Simulation summary

La2AlNiO6 (No. 12)
functional: r2SCAN+rVV10
total magnetic moment per atom: 0.10 μB per atom

Gd3MoO6 (R-3)
functional: PBEsol+SOC
remark: doubtful
total magnetic moment per atom: 2.09 μB per atom

NiCoS2 (No. 115), ε = +1.5% along [100], all other strain components zero
functional: r2SCAN+rVV10
total magnetic moment per atom: 0.00 μB per atom

CaMnF6 (No. 148), uniaxial strain ε = -3% along [0001]
functional: r2SCAN
total magnetic moment per atom: 0.38 μB per atom

vanadium(IV) sulfide (No. 166), (0001) biaxial strain, ε_∥ = +1.6%, ε_⊥ = 0
functional: r2SCAN+rVV10
total magnetic moment per atom: 0.31 μB per atom

Ba2IrZnO6 (Fm-3m), at 6 GPa
functional: AM05+U
remark: not the ground state
total magnetic moment per atom: 0.22 μB per atom

Hf2ScMn3Ge3 (Amm2)
functional: optB88-vdW
total magnetic moment per atom: 0.77 μB per atom

MnCo5Sb (No. 123)
functional: HSE06
total magnetic moment per atom: 1.85 μB per atom

V3MoS5Se3 (P3m1)
functional: optB86b-vdW
total magnetic moment per atom: 0.20 μB per atom

Zn2Mn2S3Te (No. 6)
functional: PBEsol
total magnetic moment per atom: 0.01 μB per atom

MoMn2Pt (No. 123), same cell size and shape as CrMn2Pt
functional: PBEsol+SOC
total magnetic moment per atom: 0.41 μB per atom

Mg3Sc4Ir (No. 123)
functional: PBEsol
remark: doubtful
total magnetic moment per atom: 0.01 μB per atom